Calculations on wolframite-type TaScO4 in P2/c with PBEsol yield a volume of 11.6 Å³ per atom.
With PET-OMat-S (machine-learned potential), we obtain for ZnZr2Y in P4mm a lowest optical phonon at the zone centre (negative if imaginary) of 98.26 cm⁻¹.
Calculations on a Ni2LaMgSi2(11-20) slab in P-3m1 (8.2 Å thin film) with PBEsol yield a surface energy of 1.46 J/m².
With r²SCAN, we obtain for neutral scandium on the palladium site (ScPd) in Ga4PdSc5 in P4/mmm (40-atom simulation cell) a mean outward shift of the defect site's first shell of neighbours of 0.127 Å and a largest shift of a host atom of 0.222 Å.
With r²SCAN, we obtain for an AlGa3Ca(100) slab in I4mm (6.5 Å thin film) a surface energy of 0.79 J/m².
With MACE-MPA-0 (machine-learned potential), we obtain for ZnZr4Hf in P4/mmm an elastic constant C44 of 57.19 GPa, a Poisson's ratio (Hill average) of 0.362, a longitudinal speed of sound in a polycrystal of 4.121 km/s, a transverse speed of sound in a polycrystal of 1.919 km/s and an elastic Debye temperature of 231.0 K.
Calculations on Mo6NbTi in P4/mmm with PBEsol yield a density of states within about 0.4 eV of the Fermi level of 0.629 states/eV per atom.
With HSE06, we obtain for a Pt5TiMg4(110) slab in P4/mmm (8.3 Å thin film) (remark: doubtful: it includes the strain energy of another functional's geometry) a surface energy of 1.51 J/m².
Calculations on sulfur at the tellurium position (STe) (3-fold site) in AuScBaTe3 in Cmcm (site fraction 1/18) with r2SCAN+SOC (remark: doubtful: it includes the strain energy of another functional's geometry) yield a substitution energy of -0.59 eV.
With r²SCAN, we obtain for Pt2Au2Mg3Ag in R-3m a density of 11.91 g/cm³, a mean distance to the nearest neighbour of 2.750 Å, a lattice constant a of 5.931 Å, a lattice constant c of 26.48 Å, a mean distance from Ag to its 12 nearest neighbours of 2.880 Å and a mean distance from Mg to its 12 nearest neighbours of 2.880 Å.
Calculations on a neutral palladium vacancy (VPd) in AuPd2Ca4 in R-3m (28-atom simulation cell, with respect to the elemental phases) with OFR2 (remark: doubtful: it includes the strain energy of another functional's geometry) yield a defect formation energy of 1.47 eV.
With PBEsol, we obtain for a ZnPt4Co(110) slab in P4/mmm (7.7 Å thin film) a surface energy of 2.24 J/m².